Computed values

When Ga<sub>3</sub>Y<sub>2</sub>N<sub>5</sub> in No. 44 is calculated with PBEsol, the calculated band gap is 0.9 eV.
We ran PBEsol on InNi<sub>2</sub>IrC in No. 123 and found that its density of states within about 0.4 eV of the Fermi level is 0.516 states/eV per atom and its highest zone-centre vibration of the computed cell is 849.9 cm⁻¹.
We ran r²SCAN+D3(BJ) on ScBi3Se4Te2 in Cm and found that its mean distance from the Bi site to its first shell of neighbours is 2.963 Å.
When ordered Cd<sub>0.2</sub>Hg<sub>0.4</sub>Zn<sub>0.4</sub>O in No. 160 is calculated with SevenNet-0 (machine-learned potential) (remark: without LO-TO splitting), the top optical phonon is 514 cm-1.